r2SCAN predicts that F-doped Σ9 (221)[1-10] symmetric tilt grain boundary of fcc Rh (ground-state interstitial site, Γ = 1/0.87 atoms/nm²) (remark: this method missed its lab check) has a segregation energy from a substitutional site in bulk Rh (negative if bound) of -0.78 eV.